Calculated properties

formula, space group, method, ΔEf [eV/atom]
MgCdZnP2 (magnesium cadmium zinc phosphide), "P3m1, trigonal", r2SCAN, -0.40
Cu4La3P4O2, "I4/mmm, tetragonal", r²SCAN+rVV10, -1.59